| formula | space group | method | remark | formation energy from the elements [eV per atom] |
|---|---|---|---|---|
| wolframite-type InVO4 | P2/c | GGA-PBEsol | - | -2.1 |
| SrCaSc2As2O2 | Pm | MACE-MPA-0 (machine-learned potential) | - | -2.2 |
| sodium thallium sulfide (NaTlS5) | No. 8 | r²SCAN | - | -0.4 |
| ordered Mo0.75W0.25O3 | No. 1 | GGA-PBEsol | - | -2.0 |
| potassium silver yttrium chloride (KAg2YCl6) | No. 148 | rVV10 | - | -1.7 |
| ordered SrMgSi0.5Ge0.5 | No. 99 | r²SCAN | - | -0.6 |
| HgLi2Br2I2 | No. 1 | GGA-PBEsol | - | -1.1 |
| lithium strontium sulfide (Li2SrS2) | No. 164 | mBEEF | - | -1.9 |
| NbPd2Al | P4/mmm | HSE | - | -0.7 |
| BaZnIn3 | I-4m2 | OFR2 | doubtful: it includes the strain energy of another functional's geometry | -0.4 |
| GaHg2CuTe3S | No. 1 | GAM | - | -0.1 |
| AlB2-type YB2 | P6/mmm | optB88-vdW | - | -0.7 |
| ordered Mg1.5Zn0.5Au | No. 123 | HSE | doubtful: it includes the strain energy of another functional's geometry | -0.4 |
| rubidium chromium bromide (Rb2CrBr4) | No. 139 | GGA-PBEsol | - | -1.4 |
| yttrium cobalt nickel boride (YCo2NiB) | No. 123 | BLYP | - | -0.4 |
| calcium palladium gallium germanide (CaPdGaGe) | No. 160 | r2SCAN+D3(BJ)-ATM | - | -0.6 |
| SnPb2STeSe | No. 44 | LDA | - | -0.4 |
| potassium gold lithium sulfide (K2AuLiS2) | No. 12 | GGA-PBEsol | - | -0.9 |
| Cu2MgSiOTe3 | No. 8 | mBEEF | doubtful: it includes the strain energy of another functional's geometry | -0.6 |
| ordered In0.5Ga0.5P0.25Sb0.75 | No. 8 | LDA | - | -0.2 |
| CsRbThSnS4 | P2/m | GGA-PBEsol | - | -1.4 |
| ordered Sc0.5Al0.5N | No. 10 | SCAN | doubtful: it includes the strain energy of another functional's geometry | -1.8 |
| ordered Sc0.5Ga0.5N | No. 8 | PET-MAD-S 1.6 (machine-learned potential) | - | -1.3 |
| Rh2InSn intermetallic | No. 123 | GGA-PBEsol | - | -0.4 |
| gallium aluminum arsenide (Ga4Al3As7) | No. 160 | LDA | doubtful: it includes the strain energy of another functional's geometry | -0.4 |
| Pd2TlRbCs2S4 | No. 8 | GGA-PBEsol | - | -0.8 |
| ordered GaP0.2As0.8 | No. 119 | r2SCAN+D3(BJ) | - | -0.5 |
| ordered InP0.5Sb0.5 | No. 160 | PET-MAD-S 1.6 (machine-learned potential) | - | -0.2 |
| NbCs2OCl5 | No. 107 | GGA-PBEsol | - | -1.9 |
| HgSnS2 | R-3m | GGA-PBEsol | - | -0.3 |
| Na2BaS2 | P-3m1 | MS2 | doubtful: it includes the strain energy of another functional's geometry | -1.6 |
| Hf2FeCu intermetallic | No. 225 | r²SCAN | - | -0.1 |